Simulation summary

Formula  Symmetry  System  Method  Remark  Result
rhombohedral calcium disilicide  R3̄m  nitrogen displaced off-center from the silicon lattice site, the 6c Si site whose nearest neighbor is Si at 2.43 Å  r2SCAN  a host atom left its site as it relaxed  defect relaxation volume (192-site supercell) -9.6 Å³; d_min(defect–Si) 1.87 Å; Δr(N), displacement of the defect atom from the site centre 0.80 Å; Q_Bader(N), defect atom -2.18 e
reaction Mo(CH3C(CH2)(CH3)N)* → Mo* + CH3C(CH2)(CH3)N* on Si-terminated tetragonal MoSi2(112)  -  -  r2SCAN+rVV10//rev-vdW-DF2  the same calculation in rev-vdW-DF2 missed its lab check; no saddle, and the path may rise further  barrier along the proposed path, relative to the adsorbed reactant 0.69 eV
α-cristobalite SiO2(101) with 4.9 single silanols per nm²  -  surface O atom (bonded to H and Si, and to Hf of the adsorbate; level with the adsorbate-free surface's top heavy atom) beside reacted Hf(OEt)4 (turned into C8H21HfO4 (with H from the slab, on O)), coverage 0.61 per nm²  HSE06 ΔSCF on r2SCAN+rVV10 geometries  its lab check passed, but had no case like this; other products may be lower  O 1s XPS peak position on a binding-energy scale zeroed at the adsorbate-free surface's vacuum level and calibrated with one measured line 538.90 eV; ΔEB(O 1s) relative to the substrate line 0.95 eV
perovskite SrTiO3 with 1 Ba for Sr in 4 formula units  -  (001) film at -3% biaxial strain, space group Cmm2, pseudocubic axes a ≤ b  PBEsol  the same calculation in PBEsol on the r2SCAN+rVV10 structure missed its lab check; for one orientation of the dopants  ion-clamped dielectric constant in the a direction 6.19; clamped-ion permittivity along the b axis 6.12; cc component of the high-frequency dielectric tensor ε∞ 5.36
thermal ALD of Ru on Ru(0001) using Ru(acac)3 and N₂O  -  doses: 10 Pa for 2 s then 100 Pa for 10 s, with 5 s purges, acac: acetylacetonate  a mean-field microkinetic model on r2SCAN+rVV10//rev-vdW-DF2 (worse than guessing on published processes)  this model missed its lab check; the model has no sink for the precursor's carbon, so any that stays limits growth; no sign that the precursor is stable  maximum ALD window temperature in a 50–400 °C scan 400 °C
amorphous InGaZnO_x (In/Ga/Zn molar ratio 1/3/2)  -  In atom (bonded to 6 O; 3.51 Å from the defect) at an O vacancy (charge 0; the missing O was bonded to 1 In and 2 Ga; nearest metals Ga at 1.5 Å, Ga at 1.6 Å, In at 2.7 Å, Zn at 3.3 Å and In at 3.5 Å)  r2SCAN  not checked against measurements; a learned potential made the glass; with the core hole its sign may differ  initial-state chemical shift of the In 1s binding energy from its mean in the defect-free film -0.06 eV; In 1s binding energy shift without final-state effects, relative to the same atom in the absence of the defect 0.00 eV
reaction Ni(Me-amd)2* → Ni(CH3NC(CH3)NCH2)(Me-amd)* + H* on Al/Ni-terminated NiAl(110)  -  Me-amd: N,N'-dimethylacetamidinate  rev-vdW-DF2  this method missed its lab check  energy barrier for the surface reaction from the adsorbed initial state 1.11 eV; transition-state energy relative to the gas-phase reactant -2.23 eV
cubic BaBi₃  Pm3̄m  r2SCAN structure  LAK  without dispersion, so weakly bound layers or chains may lie too far apart; the lattice has imaginary phonons at 295 K in one or more functionals  ρλ at constant λ 13.4 ×10⁻¹⁶ Ω m²
reaction BH(OH₂)(g) + e⁻ → B(OH₂)⁻(g, weakly bound fragment complex) + H(g)  -  -  CCSD(T)//ωB97X-D3(BJ)  not checked against measurements; a structure keeps a stray imaginary mode; the neutral has a lower form  thermodynamic energy threshold E_thr at 0 K -2.12 eV
a-Al₂O₃ (7.2 OH/nm²)  -  TiCl4 adsorbed, 1.11 nm² cell, gas at 10 Pa  transition-state theory on ωB97M-V//r2SCAN+rVV10  not checked against measurements; one patch of a glass that a learned potential made; the slab has a lower form  log10 θ_mol,eq (fractional, non-reactive) at 250 °C 0.0
polar orthorhombic (Pca21) HfO2 with Nd on 12.5% of the cation sites and compensating vacancies on 3.12% of the O sites  -  stress-free, one quasi-random Hf28Nd4O62 cell, lowest unconstrained path found for polarization reversal in 32 formula units  HSE06 on r2SCAN+rVV10 geometries  the polar phase is strongly distorted; 4f levels left out  calculated Eg (at the transition state) 5.34 eV
tetragonal (P42/nmc) HfO2 with Y on 12.5% of the cation sites, Ti on 6.25% of the cation sites and compensating vacancies on 3.12% of the O sites  -  stress-free, one quasi-random Hf26Y4Ti2O62 cell  r2SCAN+rVV10  this method missed its lab check; the tetragonal cell is distorted, and is tetragonal only on average  direction-averaged clamped-strain static permittivity 28.9; smallest principal component of the clamped static dielectric tensor 25.5; intermediate principal value of the clamped static dielectric tensor 28.2; maximum principal static dielectric constant, strain-clamped 33.1
a-InGaZnO₄ at a low density of 5.24 g/cm³  -  O atom (bonded to 2 In and 1 Zn; to 2 In, 1 Ga and 1 Zn without the defect; 3.63 Å from the defect) at an O vacancy holding one H (charge -1; as H on metal; the missing O was bonded to 2 Ga and 1 Zn; nearest metals Zn at 1.5 Å, Ga at 1.7 Å, Ga at 2.1 Å, In at 3.3 Å and In at 3.8 Å)  LAK on r2SCAN geometries  such values missed their lab check; a learned potential made the glass; metals trap two of the electrons, and in HSE06 such forms are almost never as stable as charge +1  C_Q (e²qQ/h) of ¹⁷O 2.99 MHz
gas-phase dissociative ionization e⁻ + TiCp(OH)3 → Ti(OH)3⁺ + Cp + 2 e⁻  -  -  r2SCAN-D4//ωB97X-D3(BJ)  not checked against measurements  thermodynamic energy threshold E_thr at 0 K 10.19 eV
zinc-blende ZnTe  -  N interstitial defect  HSE06  a lower state may be missing; a charge may not be stable; this method missed its lab check  lowest stable defect charge state -3 e
tetragonal polymorph of Hf₀.₅Zr₀.₅O₂ (P42/nmc) with cerium replacing 37.5% of the host cations  -  stress-free, one quasi-random Ce12Hf10Zr10O64 cell  r2SCAN+rVV10  this method missed its lab check  energy relative to the antipolar Pbca phase -23.7 meV per formula unit
amorphous InGaZnO_x (In/Ga/Zn molar ratio 1/3/6)  -  Ga atom (neighbours O at 1.82, 1.86, 1.88 and 1.91 Å; nearest metal Ga at 2.97 Å; 5.14 Å from the defect) at an O vacancy holding one H (charge 0; as H on metal; the missing O was bonded to 2 Ga and 2 Zn; nearest metals Zn at 1.8 Å, Zn at 2.2 Å, Ga at 2.7 Å, Ga at 3.1 Å and Ga at 3.4 Å)  r2SCAN  a learned potential made the glass; this form is never the stable one in HSE06  Ns↑ − Ns↓ in the atom's PAW sphere 0.002 electrons; p spin population ρp inside the atom's PAW sphere 0.001 electrons; d-orbital spin population in the atom's PAW sphere 0.001 electrons
gaseous Rh(NH2)2⁻  -  triplet, anion of: diamidorhodium  ωB97X-D3(BJ)  a ground state's spin is unsure  Hirshfeld charge of the rhodium atom -0.10 e; q_Hirshfeld per amido ligand -0.45 e; unpaired spin population on rhodium from Hirshfeld analysis 1.74; Hirshfeld spin population on each NH2 ligand 0.13
polar Pca2₁ phase of ZrO₂ with 6.25 cat.% Al and compensating vacancies on 1.56% of O sites  -  (001) film at -3% biaxial strain, one quasi-random Zr30Al2O63 cell, single domain, axis 1 the long one and 3 along the polarization as counted from fluorite  PBEsol  not checked against measurements  second-order elastic constant C11 412 GPa; second-order elastic constant C22 390 GPa; second-order elastic constant C33 423 GPa; second-order elastic constant C23 159 GPa; second-order elastic constant C13 134 GPa; second-order elastic constant C12 201 GPa
Co  P63/mmc  free-standing 1.27 nm diameter [2-1-10] nanowire, 30 atoms per repeat  RPBE on rescaled PBEsol geometries  this method missed its lab check on elements' work functions  work function Φ 4.41 eV
monoclinic HfO2  P21/c  interstitial N next to interstitial N, charge +1, spin 1/2, about C1 symmetry  HSE06  this charge is never the stable one  integrated spin density summed over all Hf sites 0.04 electrons; integrated spin density summed over all N sites 0.67 electrons; integrated spin density summed over all O sites 0.29 electrons
the gas-phase dissociation WSCl4 → WSCl3 + Cl  -  -  PBE0-D3(BJ)//ωB97X-D3(BJ)  not checked against measurements  dissociation energy at 0 K 2.94 eV
an intermediate of the gas-phase ligand exchange Ru(MeCp)2 + AlH3 → RuH(MeCp) + AlH2(MeCp)  -  singlet, with both the old and the new bonds  ωB97M-V//ωB97X-D3(BJ)  not checked against measurements  ΔH_298 with respect to the isolated reactants -19.3 kJ mol⁻¹
gas-phase DEA pathway from SbBr₂(NH₂) to the fragment anion NH₂⁻ and its neutral counterpart SbBr₂  -  -  CCSD(T)//ωB97X-D3(BJ)  not checked against measurements  thermodynamic energy threshold E_thr at 0 K 2.09 eV